Calculated properties

Within r2SCAN+rVV10, SrLuGa3S7 in P31c is found to have an incompressibility of 49 GPa.
Ag12Cd6Sn4TaMoTe12Se12 in C2 was studied in r2SCAN+rVV10, where its incompressibility equals 46 GPa.